Simulation summary

Within r2SCAN+rVV10, a 5-layer stack of MoS2 in AbA BcB CaC BcB CbC stacking (atomic planes listed from the bottom, A/B/C for anions and a/b/c for cations) (remark: not checked against measurements) is found to have a conduction band edge at K with respect to the vacuum level above the slab of -4.438 eV, a layer 1 character of the conduction-band minimum (bottom layer = 1) of 100 %, a layer 2 character of the conduction-band minimum (bottom layer = 1) of 0.00 %, a layer 3 character of the conduction-band minimum (bottom layer = 1) of 0.00 %, a layer 4 character of the conduction-band minimum (bottom layer = 1) of 0.00 % and a layer 5 character of the conduction-band minimum (bottom layer = 1) of 0.00 %.
Within HSE06 on r2SCAN+rVV10 geometries, a 5-layer stack of WS2 in AbA CaC BcB AbA BaB stacking (sites lettered from the bottom, anions in capitals) (remark: not checked against measurements) is found to have a conduction band edge at K with respect to the vacuum level above the slab of -3.803 eV, a layer 1 character of the conduction-band minimum (bottom layer = 1) of 0.00 %, a layer 2 character of the conduction-band minimum (bottom layer = 1) of 0.00 %, a layer 3 character of the conduction-band minimum (bottom layer = 1) of 0.00 %, a layer 4 character of the conduction-band minimum (bottom layer = 1) of 100 % and a layer 5 character of the conduction-band minimum (bottom layer = 1) of 0.00 %.
Within rev-vdW-DF2 with spin-orbit coupling, a 5-layer stack of BN in Ab Ba Ab Ba Ab stacking (atomic planes listed from the bottom, A/B/C for anions and a/b/c for cations) (remark: not checked against measurements) is found to have a conduction band minimum at M relative to the top vacuum level of -1.807 eV, a layer 1 character of the conduction-band minimum (bottom layer = 1) of 6 %, a layer 2 character of the conduction-band minimum (bottom layer = 1) of 25 %, a layer 3 character of the conduction-band minimum (bottom layer = 1) of 37 %, a layer 4 character of the conduction-band minimum (bottom layer = 1) of 25 % and a layer 5 character of the conduction-band minimum (bottom layer = 1) of 6 %.
Within r2SCAN+rVV10, a 5-layer stack of WSe2 in AbA BcB CaC AbA CaC stacking (atomic planes listed from the bottom, A/B/C for anions and a/b/c for cations) (remark: not checked against measurements) is found to have an E_CBM at wave vector 0.56 × ΓK w.r.t. the vacuum above the top surface of -3.830 eV, a layer 1 character of the conduction-band minimum (bottom layer = 1) of 24 %, a layer 2 character of the conduction-band minimum (bottom layer = 1) of 38 %, a layer 3 character of the conduction-band minimum (bottom layer = 1) of 26 %, a layer 4 character of the conduction-band minimum (bottom layer = 1) of 10 % and a layer 5 character of the conduction-band minimum (bottom layer = 1) of 3 %.